At the PBEsol level, Cu_Zn in monoclinic ordered Mg0.6Zn0.4 in C2/m, no. 12 (1 in every 12 substituted) shows a substitutional energy of -0.05 eV. According to HSE06, Mg substituting for Ca (16-fold site) in Ca3Pt2Ga9 in C2/m (1 in 6) has a substitutional energy of 1.69 eV.